DFT results

PbIBr (Pnma), substitutional Tl impurity at the Pb site
functional: r2SCAN+rVV10 with HSE06 band edges
unpaired-electron count n_unp at a net charge of +1: 0.00
unpaired-electron count n_unp at a net charge of 0: 1
unpaired-electron count n_unp at a net charge of -1: 0.00